NiAl (space group Pm-3m), randomly placed V atoms on Al sites, 2.8 per 100 lattice sites, or 6% of the Al sites, begun with parallel moments
functional: r²SCAN on PBEsol geometries
remark: this functional tends to overestimate metals' moments
mean absolute local magnetic moment: 0.02 μB
max. abs. site magnetic moment: 1.14 μB

a-InGaZnO (In:Ga:Zn = 1:4:1), O atom (bonded to 3 Ga; 2.90 Å from the defect) at interstitial H (charge -1; as a hydroxyl; nearest metals Ga at 2.5 Å, Zn at 2.5 Å, Ga at 2.5 Å, Ga at 2.5 Å and Ga at 2.7 Å)
functional: r²SCAN
remark: not checked against measurements; a learned potential made the glass; metals trap two of the electrons, and in HSE06 such forms are almost never as stable as charge +1; includes a lasting rearrangement of the glass; without the cell's charged background, about 0.2 eV higher per unit of positive charge; with the core hole its sign may differ
initial-state oxygen 1s core-electron binding energy minus its mean value in the film without defects: 0.10 eV
defect-induced initial-state shift in the O 1s binding energy of the same atom: 0.02 eV

F/Ir(100) with 20.4 F atoms nm⁻² adsorbed on the originally clean surface, 1.18 nm² cell
functional: r²SCAN+rVV10
remark: a rebuilt layer, which a real surface needn't reach
pre-modification mean Bader charge, lifted surface Ir bonded to 6 added F: -0.06 e
average Bader charge after modification on lifted surface Ir bonded to 6 added F: 2.46 e

antiparallel bilayer of CdI2-type CaBr2 in AbC CbA stacking, sites lettered from the bottom, anions in capitals
functional: optB86b-vdW
remark: not checked against measurements; sensitive to the choice of valence shells
E_tot − E_tot(AbC AcB stacking): 68.02 meV per unit cell
interlayer distance between facing atomic planes: 3.829 Å

reaction Hf(CpH)(NH2)Cl* → Hf(CpH)Cl* + NH2* on Hf/N-terminated HfN(100)
functional: harmonic transition-state theory on optB88-vdW//rev-vdW-DF2
remark: the same calculation in rev-vdW-DF2 missed its lab check on barriers
log10 of the rate constant of the forward reaction in s⁻¹ at 200 °C: 0.8
log10 of the rate constant of the forward reaction in s⁻¹ at 300 °C: 2.9
log10 of the rate constant of the forward reaction in s⁻¹ at 400 °C: 4.3
lg(k_rev/s⁻¹) at 300 °C, site-normalised, unit coverages: 10.3

substitutional zirconium on an tungsten site in a-W39Si23N38, mean over sites
functional: PBEsol on r²SCAN geometries
remark: not checked against measurements; a learned potential made the glass; some hops don't start from their lowest state; sites were chosen for an easy hop of the host's atom
binding energy to a neighboring W vacancy (positive = attractive): -0.10 eV
activation barrier for a jump into an adjacent vacant W site: 0.80 eV
vacancy-mechanism activation energy referenced to W self-diffusion, ΔE_m − E_b with E_b positive for attraction: -0.53 eV

orthorhombic Hf0.5Zr0.5O2(100) on amorphous SiO2, O vacancy (charge +2; 4.5 Å into the orthorhombic Hf0.5Zr0.5O2 from the interface; nearest its centre are O at 2.1 Å, O at 2.3 Å and Zr at 2.3 Å) in a stack
functional: PBEsol on HSE06 geometries
remark: atoms' shifts narrowly missed their lab check; one small model of the interface; the alloy is an ordered stand-in
defect-induced initial-state O 1s core-level shift for one atom 3.3 Å from the defect center: 0.21 eV
defect-induced initial-state Hf 4f core-level shift for one atom 3.4 Å from the defect center: 0.18 eV
defect-induced initial-state O 1s core-level shift for one atom 3.4 Å from the defect center: 0.20 eV
defect-induced initial-state Zr 3d core-level shift for one atom 3.5 Å from the defect center: 0.39 eV

breaking of the Si-Ge bond in a cluster model of SiGe, SiH2(GeH3)-GeH3, on reaction with F⁻ in the aqueous phase, no further explicit waters, etchant at 1 mol/L, associative path
functional: LC-ωPBE-D3(BJ)/SMD//B3LYP-D4
remark: this method missed its lab check; no saddle was found, so a constrained structure stands in for it; with so few waters the separated reactants lie too high, so the etchant seems too reactive
first transition-state free energy referenced to the reactants at infinite separation (silicon–fluorine bond formation, 25 °C): 24.8 kJ mol⁻¹
Gibbs free energy of TS2 (Si–Ge bond cleavage) relative to the separated reactants at 25 °C: 21.2 kJ mol⁻¹